Computed values

Si_2O≡Si dangling bond near the interface in Si(001)/SiO$_2$/HfO$_2$, 0.5 Å into the Si from interface 4, the lower (001) face of Si against SiO2, total charge 0, reaction: Si-H + H2S → Si-SH + H2; RPBE (remark: one path at one site in one model; not checked against measurements); forward energy barrier: 1.49 eV
threefold-coordinated Ge atom with one dangling bond and three Ge neighbours, near the interface between GeO$_2$ and Ge(001), 0.9 Å into the Ge from interface 1, total charge 0, reaction: Ge-H + HF → Ge-F + H2; r²SCAN+rVV10 (remark: one path at one site in one model; not checked against measurements); forward energy barrier: 1.71 eV; reverse barrier: 1.40 eV; ΔE = E$_{final}$ − E$_{initial}$: 0.30 eV
Ga DB backed by three N atoms near the interface of SiO$_2$ with the polar faces of GaN, 0.7 Å into the GaN from interface 1, the Ga face, (0001), of GaN against SiO2, total charge 0, reaction: Ga• + NH3 → Ga-NH2 + H; RPBE (remark: one path at one site in one model; the released atom ends up bonded, not free; not checked against measurements); forward energy barrier: 1.29 eV; reverse barrier: 0.03 eV; ΔE = E$_{final}$ − E$_{initial}$: 1.27 eV
Si dangling bond back-bonded to three C atoms near the interface of SiO$_2$ on the polar (0001) and (000-1) faces of 4H-SiC, 0.8 Å into the 4H-SiC from interface 1, the Si face, (0001), of 4H-SiC against SiO2, total charge 0, reaction: Si• + H2 → Si-H + H; RPBE (remark: one path at one site in one model; the released atom ends up bonded, not free; the same calculation in HSE06 missed its lab check); forward energy barrier: 0.88 eV; reverse barrier: 1.67 eV; ΔE = E$_{final}$ − E$_{initial}$: -0.79 eV
an As dangling bond (backed by one As, one Ga and one In) near the interface of Al2O3 on As-terminated In0.5Ga0.5As(001), 1.3 Å into the In0.5Ga0.5As from interface 1, the upper As-terminated (001) face of In0.5Ga0.5As against Al2O3, total charge 0, reaction: As• + H2O → As-OH + H; HISS (remark: one path at one site in one model; the released atom ends up bonded, not free; an end point may not be fully relaxed; may include a change elsewhere in the stack; more than one step, with one saddle converged; the path dips below its start; not checked against measurements); forward energy barrier: 2.21 eV
regular Hf-O bond near the a-HfO$_2$/a-SiO$_2$ interface, 2.1 Å into the amorphous HfO2 from interface 1, total charge 0, reaction: Hf-O + H2 → Hf-H + H-O; RPBE (remark: one path at one site in one model; not checked against measurements); forward energy barrier: 1.84 eV; reverse barrier: 0.29 eV; ΔE = E$_{final}$ − E$_{initial}$: 1.55 eV
a Si dangling bond (backed by three O) near the interface of SiO2 on Si(111), 4.8 Å into the amorphous SiO2 from interface 2, total charge 0, reaction: Si• + H2 → Si-H + H; HISS (remark: one path at one site in one model; the same calculation in HSE06 missed its lab check); forward energy barrier: 0.38 eV; reverse barrier: 0.32 eV; ΔE = E$_{final}$ − E$_{initial}$: 0.07 eV
ordinary oxygen site in the vicinity of the interface of amorphous Al$_2$O$_3$ on amorphous InGaZnO$_4$, 3.8 Å into the amorphous InGaZnO4 from interface 1, total charge +1, reaction: O-H → H on another O, sought towards the channel's middle; HISS (remark: one path at one site in one model; the reactants have a lower arrangement; not checked against measurements); forward energy barrier: 0.57 eV; ΔE = E$_{final}$ − E$_{initial}$: -0.59 eV
Si dangling bond bonded to two Si atoms and one Ge atom near the interface of a HfO$_2$/SiO$_2$ gate stack on strained Si$_{0.5}$Ge$_{0.5}$(001), Si$_{0.5}$Ge$_{0.5}$ at the in-plane lattice constant of Si, 0.6 Å into the Si0.5Ge0.5 from interface 4, the lower (001) face of Si0.5Ge0.5 against SiO2, total charge 0, reaction: Si• + H2 → Si-H + H; DFT (r2SCAN) (remark: one path at one site in one model; the released atom ends up bonded, not free; the same calculation in HSE06 missed its lab check); forward energy barrier: 0.99 eV
N_2O≡Si dangling bond near the Si(001)/Si$_4$O$_5$N$_2$ interface, 4.1 Å into the amorphous Si4O5N2 from interface 1, total charge 0, reaction: Si• + HCl → Si-Cl + H; RPBE (remark: one path at one site in one model; the released atom ends up bonded, not free; a doubtful saddle; no saddle lies above both ends; not checked against measurements); forward energy barrier: 0.00 eV
near-interfacial V_O in an amorphous Al$_2$O$_3$/In$_3$GaZn$_2$O$_8$ bilayer, both layers amorphous, 1.3 Å into the amorphous Al2O3 from interface 1, total charge +2, reaction: H in the O vacancy + H on a nearby anion → the vacancy + H2; HISS (remark: one path at one site in one model; an end point may not be fully relaxed; may include a change elsewhere in the stack; the path dips below its start; not checked against measurements); forward energy barrier: 0.16 eV; ΔE = E$_{final}$ − E$_{initial}$: -0.29 eV
regular Zn-O bond near the a-Al$_2$O$_3$/a-InGaZn$_4$O$_7$ interface, 0.2 Å into the amorphous Al2O3 from interface 1, total charge 0, reaction: Zn-O + H2O → Zn-OH + H-O; DFT (r2SCAN) (remark: one path at one site in one model; not checked against measurements); forward energy barrier: 1.39 eV; reverse barrier: 1.28 eV; ΔE = E$_{final}$ − E$_{initial}$: 0.11 eV
a Si dangling bond (backed by two Si and one O) near the interface of SiO2 on Si0.75Ge0.25(001) strained to Si, 0.7 Å into the Si0.75Ge0.25 from interface 2, total charge 0, reaction: Si-H → bare Si + H in a nearby bond; RPBE (remark: one path at one site in one model; the same calculation in HSE06 missed its lab check); forward energy barrier: 2.65 eV; reverse barrier: 0.68 eV; ΔE = E$_{final}$ − E$_{initial}$: 1.97 eV
unsaturated Si bond (backing atoms Ge, Ge, O) in the vicinity of the boundary between HfO$_2$/SiO$_2$ and Si$_{0.75}$Ge$_{0.25}$(001) constrained to the Si in-plane lattice parameter, 0.4 Å into the Si0.75Ge0.25 from interface 4, the lower (001) face of Si0.75Ge0.25 against SiO2, total charge 0, reaction: Si-H + H2O → Si-OH + H2; DFT (r2SCAN) (remark: one path at one site in one model; not checked against measurements); forward energy barrier: 2.42 eV
near-interfacial V_O in an amorphous HfO$_2$/InGaZn$_4$O$_7$ bilayer, both layers amorphous, 6.7 Å into the amorphous InGaZn4O7 from interface 1, total charge +2, reaction: H in the O vacancy + H on a nearby anion → the vacancy + H2; HISS (remark: one path at one site in one model; the reactants have a lower arrangement; not checked against measurements); forward energy barrier: 0.63 eV; ΔE = E$_{final}$ − E$_{initial}$: 0.13 eV
As dangling bond (backed by two Ga and one As) near the interface of Al2O3 on As-terminated GaAs(001), 1.2 Å into the GaAs from interface 1, the upper As-terminated (001) face of GaAs against Al2O3, total charge 0, reaction: As• + H2 → As-H + H; hybrid DFT (HSE06) (remark: one path at one site in one model; the dangling bond's spin starts on another atom; a route with other bond changes is lower; the released atom ends up bonded, not free; not checked against measurements); forward energy barrier: 0.73 eV; reverse barrier: 0.58 eV
near-interfacial V_O in an amorphous HfO$_2$/Al$_2$O$_3$ bilayer, both layers amorphous, 1.9 Å into the amorphous Al2O3 from interface 1, total charge +2, reaction: H in the O vacancy + H on a nearby anion → the vacancy + H2; DFT (r2SCAN) (remark: one path at one site in one model; not checked against measurements); forward energy barrier: 0.44 eV; reverse barrier: 0.11 eV; ΔE = E$_{final}$ − E$_{initial}$: 0.34 eV
an O vacancy near the interface of amorphous SiO2 on amorphous InGaZnO4 (model 2), 0.5 Å into the amorphous InGaZnO4 from interface 1, total charge +1, reaction: H in the O vacancy → the vacancy + H on a nearby anion; DFT (r2SCAN) (remark: one path at one site in one model; not checked against measurements); forward energy barrier: 2.17 eV; reverse barrier: 1.53 eV; ΔE = E$_{final}$ − E$_{initial}$: 0.64 eV
Si2=N• dangling bond near the Si$_3$N$_4$/polar GaN interfaces, 2.4 Å into the amorphous Si3N4 from interface 2, the N face, (000-1), of GaN against Si3N4, total charge 0, reaction: N-H + H′2 → N-H′ + HH′; RPBE (remark: one path at one site in one model; an end point may not be fully relaxed; more than one step, with one saddle converged; the path dips below its start; not checked against measurements); forward energy barrier: 1.11 eV
a Ge dangling bond (backed by two Ge and one O) near the interface of Al2O3 on Ge(001), 0.3 Å into the Ge from interface 2, the lower (001) face of Ge against Al2O3, total charge 0, reaction: Ge-H → bare Ge + H in a nearby bond; HISS (remark: one path at one site in one model; not checked against measurements); forward energy barrier: 2.22 eV; reverse barrier: 0.48 eV; ΔE = E$_{final}$ − E$_{initial}$: 1.75 eV
a regular Hf-O bond near the interface of amorphous HfO2 on amorphous InGa3Zn2O8, 1.7 Å into the amorphous HfO2 from interface 1, total charge 0, reaction: Hf-O + H2 → Hf-H + H-O; hybrid DFT (HSE06) (remark: one path at one site in one model; not checked against measurements); forward energy barrier: 1.30 eV; reverse barrier: 0.71 eV; ΔE = E$_{final}$ − E$_{initial}$: 0.59 eV
threefold-coordinated Si atom with one dangling bond and three Si neighbours, near the interface between HfO$_2$ and Si(001), 0.7 Å into the Si from interface 2, the lower (001) face of Si against HfO2, total charge 0, reaction: Si• + HCl → Si-Cl + H; hybrid DFT (HSE06) (remark: one path at one site in one model; the bonds that change differ from those named; the released atom ends up bonded, not free; an end point may not be fully relaxed; not checked against measurements); forward energy barrier: 0.14 eV
N dangling bond (backed by three Ga) near the interface of Al$_2$O$_3$ on GaN(0001), 1.1 Å into the GaN from interface 2, the N face, (000-1), of GaN against Al2O3, total charge +1, reaction: among the atoms of N-H + H on an anion, a step that breaks N-H and O-H and forms N-H, Al-O and O-H; hybrid DFT (HSE06) (remark: one path at one site in one model; a more direct path may be much lower; the reactants have a lower arrangement; not checked against measurements); forward energy barrier: 0.90 eV
an O vacancy near the interface of amorphous HfO2 on amorphous In3GaZn2O8, 6.4 Å into the amorphous In3GaZn2O8 from interface 1, total charge +1, reaction: H in the O vacancy → the vacancy + H on a nearby anion; HISS (remark: one path at one site in one model; not checked against measurements); forward energy barrier: 1.39 eV; reverse barrier: 0.74 eV; ΔE = E$_{final}$ − E$_{initial}$: 0.65 eV
a regular O atom near the interface of amorphous Al2O3 on amorphous InGa3Zn2O8, 1.2 Å into the amorphous Al2O3 from interface 2, total charge +1, reaction: O-H → H on another O, sought towards the channel's middle; HISS (remark: one path at one site in one model; not checked against measurements); forward energy barrier: 0.93 eV
twofold-coordinated N with a dangling bond (bonded to two Si) near the Si$_3$N$_4$/Si(001) interface, 0.1 Å into the amorphous Si3N4 from interface 1, total charge 0, reaction: N-H → bare N + H in a nearby bond; hybrid DFT (HSE06) (remark: one path at one site in one model; not checked against measurements); forward energy barrier: 2.48 eV; reverse barrier: 0.76 eV; ΔE = E$_{final}$ − E$_{initial}$: 1.72 eV
V_O near the interface of an amorphous Al$_2$O$_3$ layer on bixbyite In$_2$O$_3$(001), 0.0 Å into the amorphous Al2O3 from interface 2, total charge 0, reaction: the O vacancy + H2 → 2 H on its cations; hybrid DFT (HSE06) (remark: one path at one site in one model; not checked against measurements); forward energy barrier: 0.37 eV; reverse barrier: 0.73 eV; ΔE = E$_{final}$ − E$_{initial}$: -0.36 eV
vacant S site near the amorphous HfO$_2$/monolayer MoS$_2$ interface, 1.5 Å into the monolayer MoS2 from interface 1, total charge +1, reaction: H in the S vacancy → the vacancy + H on a nearby anion; HSE06+D3(BJ) (remark: one path at one site in one model; not checked against measurements); forward energy barrier: 1.54 eV
regular O atom near the interface of amorphous Al2O3 on β-Ga2O3(-201), 1.1 Å into the amorphous Al2O3 from interface 1, total charge +1, reaction: O-H → H on another O, sought towards the channel's middle; HISS (remark: one path at one site in one model; not checked against measurements); forward energy barrier: 0.06 eV; reverse barrier: 0.05 eV; ΔE = E$_{final}$ − E$_{initial}$: 0.01 eV
O vacancy near the a-Al$_2$O$_3$/ZnO(11-20) interface, 1.7 Å into the amorphous Al2O3 from interface 1, total charge +1, reaction: H in the O vacancy → the vacancy + H on a nearby anion; HISS (remark: one path at one site in one model; not checked against measurements); forward energy barrier: 2.41 eV; reverse barrier: 0.31 eV; ΔE = E$_{final}$ − E$_{initial}$: 2.09 eV